| Formula | System | Theory | Remark | Result |
|---|---|---|---|---|
| reaction Ti(CH3NCH2)* → Ti* + CH3NCH2* on Si/Ti-terminated C54-TiSi2(131) (axes a < b < c) | - | harmonic transition-state theory on RPBE//rev-vdW-DF2 | no saddle was found on the path | 200 °C forward rate constant, log10(k/s⁻¹) 5.0; 300 °C forward rate constant, log10(k/s⁻¹) 6.5; 400 °C forward rate constant, log10(k/s⁻¹) 7.5; common logarithm of the rate constant of the back reaction in s⁻¹ per site, at 300 °C and unit coverages 12.6 |
| ligand dissociation Rh(CF3C(O)CC(CF3)O)(CO)2* → Rh(CO)2* + CF3C(O)CC(CF3)O* on the (211) facet of Rh | - | harmonic transition-state theory on RPBE//rev-vdW-DF2 | the barrier may be too low, as DFT didn't follow the whole path | 200 °C forward rate constant, log10(k/s⁻¹) 1.9; 300 °C forward rate constant, log10(k/s⁻¹) 3.8; 400 °C forward rate constant, log10(k/s⁻¹) 5.2; common logarithm of the rate constant of the back reaction in s⁻¹ per site, at 300 °C and unit coverages 11.1 |
| cyclo[CH2CHCHCHCHCH]* decomposition to C6H6* and adsorbed atomic hydrogen on the (111) surface of platinum | - | harmonic transition-state theory on rev-vdW-DF2 | this method missed its lab check on barriers | 200 °C forward rate constant, log10(k/s⁻¹) 7.2; 300 °C forward rate constant, log10(k/s⁻¹) 8.4; 400 °C forward rate constant, log10(k/s⁻¹) 9.2; common logarithm of the rate constant of the back reaction in s⁻¹ per site, at 300 °C and unit coverages 3.6 |
| bond-breaking step RuOF4* → RuF4* + O* on silicon-precovered ruthenium (0001), 11.8 Si nm⁻² | lateral cell area: 1.02 nm² | harmonic transition-state theory on r2SCAN+rVV10//rev-vdW-DF2 | the same calculation in rev-vdW-DF2 missed its lab check on clean surfaces' barriers; the surface itself rearranges; an adsorbed state may be short-lived; it may split as it lands; the layer has a lower arrangement that the search missed; no saddle was found on the path; may be too fast, as any rise to the separated fragments isn't counted; further bonds break past the saddle | 200 °C forward rate constant, log10(k/s⁻¹) 13.0; 300 °C forward rate constant, log10(k/s⁻¹) 13.1; 400 °C forward rate constant, log10(k/s⁻¹) 13.1 |
| reaction Ti(CH3)2Cp2* → Ti(CH2)(CH3)Cp2* + H* on N/Ti-terminated TiN(100) | - | harmonic transition-state theory on optB88-vdW//rev-vdW-DF2 | the same calculation in rev-vdW-DF2 missed its lab check on barriers | 200 °C forward rate constant, log10(k/s⁻¹) -0.8; 300 °C forward rate constant, log10(k/s⁻¹) 1.3; 400 °C forward rate constant, log10(k/s⁻¹) 2.8; common logarithm of the rate constant of the back reaction in s⁻¹ per site, at 300 °C and unit coverages 8.3; log10 γ at 300 °C, γ = reaction probability per gas-surface collision -7.1 |
| decomposition of Al(CH3)F* to Al(CH3)* + F* on Al/Rh-terminated RhAl(110) preloaded with 6.9 Al(CH3)/nm² | surface cell area 1.01 nm² | harmonic transition-state theory on optB88-vdW//rev-vdW-DF2 | the same calculation in rev-vdW-DF2 missed its lab check on clean surfaces' barriers; the layer rearranges into a higher form than its reference, and a lower one may exist; an adsorbed state may be short-lived; the saddle has no imaginary mode on a rigid slab; the surface itself rearranges | 200 °C forward rate constant, log10(k/s⁻¹) -1.8; 300 °C forward rate constant, log10(k/s⁻¹) 0.9; 400 °C forward rate constant, log10(k/s⁻¹) 2.8 |
| dissociation of adsorbed CCF3 into adsorbed CCF2 and F on Ir(100) | - | harmonic transition-state theory on RPBE//rev-vdW-DF2 | - | 200 °C forward rate constant, log10(k/s⁻¹) 0.9; 300 °C forward rate constant, log10(k/s⁻¹) 3.1; 400 °C forward rate constant, log10(k/s⁻¹) 4.6; common logarithm of the rate constant of the back reaction in s⁻¹ per site, at 300 °C and unit coverages 6.6 |
| (CH3)3CN ligand loss, Mo((CH3)3CN)2(N(CH3)2)2* → Mo((CH3)3CN)(N(CH3)2)2* + (CH3)3CN*, on the (110) surface of molybdenum carrying 9.1 preadsorbed CO per nm² | surface cell area 1.75 nm² | harmonic transition-state theory on rev-vdW-DF2 | this method missed its lab check on clean surfaces' barriers; the barrier may be far too high, as the path may not begin at the reactant's lowest pose; the layer rearranges into a higher form than its reference, and a lower one may exist; only an estimate, as no saddle converged; may be too fast, as any rise to the separated fragments isn't counted | 200 °C forward rate constant, log10(k/s⁻¹) -25.5; 300 °C forward rate constant, log10(k/s⁻¹) -19.4; 400 °C forward rate constant, log10(k/s⁻¹) -15.2; log10 of the probability of reaction per impinging gas molecule at 300 °C, provided the layer does not block it -31.0 |